Crystal  Symmetry  Case  Functional  Remark  Result
GaAlAsSb  R3m  (11-20) surface, d_slab = 12.6 Å  DFT-PBEsol  -  electron affinity χ 4.21 eV
TiSn3S4Te2Se2  C2/m  -  DFT-PBEsol  -  average DOS within approximately ±0.4 eV of the Fermi level 0.357 states/eV per atom; formation energy referenced to the C2/m phases of TiSn3S4Te4 and TiSn3S4Se4 -5.846 meV atom⁻¹
Ga2AlInO6  R3  -  DFT-PBE  -  length of lattice vector a 5.132 Å; c lattice constant 13.82 Å
FeB-type MnB  Pnma  (0 0 1) surface, d_slab = 4.1 Å  rev-vdW-DF2  doubtful  vacuum work function 5.10 eV
AlCu  P21/m  -  DFT-PBEsol  -  length of lattice vector a 6.203 Å; b-axis lattice constant 2.706 Å; c lattice constant 6.756 Å
LiPd7  Fm-3m  gallium incorporated on the lithium sublattice (Ga_Li), 1 of 4 replaced  r²SCAN+rVV10  doubtful  average DOS within approximately ±0.4 eV of the Fermi level 1.084 states/eV per atom
AlInGa4P4As2  Cm  (0 1 0) surface, d_slab = 11.9 Å  DFT-r2SCAN  -  calculated lowest direct bandgap 1.678 eV
In3AsSb2  Imm2  (0 1 0) surface, d_slab = 6.8 Å  PBE+D4  -  calculated VBM–CBM gap 0.26 eV
LaYCo4Au4As4  Pm  -  DFT-PBEsol  -  enthalpy of formation -0.35 eV per atom
Mn  Fm-3m  (0 0 1) surface, d_slab = 7.0 Å  DFT-PBE  doubtful  surface energy γ 3.47 J m-2
WMoGe2Si2  Amm2  -  DFT-PBE  -  length of lattice vector a 4.640 Å; b-axis lattice constant 4.647 Å; c lattice constant 8.074 Å
ThRhAl  P-62m  -  DFT-PBEsol  -  elastic tensor component C33 204.4 GPa; elastic tensor component C44 57.82 GPa; ν (Hill average) 0.340; speed of sound (longitudinal, polycrystalline) 4.344 km s⁻¹; S-wave velocity of the polycrystalline material 2.137 km s⁻¹; θ_D from elastic constants 263.3 K
TaVC  P3m1  neutral Ta-on-V antisite, 27-atom cell  DFT-r2SCAN  -  average outward movement of the atoms coordinating the defect site 0.032 Å; maximum change in position of a host atom 0.033 Å
PbSnS2  Amm2  neutral sulfur on the lead site (S_Pb), supercell size: 24 atoms  DFT-r2SCAN  -  average outward movement of the atoms coordinating the defect site 0.061 Å; maximum change in position of a host atom 0.183 Å
Ta3NbO10  P1  -  MACE-MPA-0 (machine-learned potential)  -  mean atomic volume 12.5 Å³ per atom
AlIn3P2AsSb  Pmm2  -  PET-OMat-S (machine-learned potential)  -  mean atomic volume 28.0 Å³ per atom